DFT results

* CH$_2$CH_ads on tungsten (110): rev-vdW-DF2 shortest bond from adsorbate C to surface W 2.20 Å, shortest bond from adsorbate H to surface W 2.06 Å, longest C-H bond length within the adsorbate 1.16 Å, C-C bond length within the adsorbate 1.49 Å